Computed values

Calculations on an O atom (bonded to 1 In and 3 Zn; to 2 In and 3 Zn without the defect; 3.66 Å from the defect) at an O vacancy (charge +2; the missing O was bonded to 1 In, 1 Ga and 1 Zn; nearest metals Ga at 2.0 Å, Zn at 2.1 Å, In at 2.3 Å, Ga at 2.6 Å and Ga at 3.3 Å) in underdense amorphous InGaZnO4 of density 5.53 g/cm³ with r²SCAN (remark: not checked against measurements; a learned potential made the glass; includes a lasting rearrangement of the glass; without the cell's charged background, about 0.2 eV higher per unit of positive charge; with the core hole its sign may differ) yield a ΔEB(O 1s, initial state) with respect to the pristine-film O average of 0.67 eV and an O 1s binding energy shift without final-state effects, relative to the same atom in the absence of the defect of 0.45 eV.